Simulation summary

HSE06 ΔSCF on r2SCAN+rVV10 geometries run on (2×1)-reconstructed Si(100) surface with one Si–OH and one Si–H per dimer, all Si–OH on the same side of the row, Si atom (in SiH3; bonded to 3 H, and to O of the surface) of reacted Si2H6 (split into SiH3 (on Si) and H4OSi (with OH from the slab, with no bond to the surface)), coverage 0.85 × 10¹⁴ cm⁻² (remark: its lab check passed, but had no case like this; other products may be lower) finished: core-level Si 2p3/2 binding energy (from the vacuum level of the adsorbate-free surface, calibrated to one measured line) = 105.84 eV, core-level Si 2p3/2 binding-energy shift (relative to the substrate's own line) = 2.16 eV